Calculated properties

compound & case & functional & near-Fermi-level density of states (DOS, window half-width ≈ 0.2 eV) [states/eV per atom] & mean magnitude of the group velocity on the Fermi surface [10⁵ m/s] & strain-induced change in total energy [meV per atom] & mean in-plane normal stress in the tension-positive convention [GPa] \\
\hline
gamma-TiCu & ε_biax = +2.4% in the (100) plane, all other strains zero & GAM & 0.673 & 3.488 & 11.76 & 5.440 \\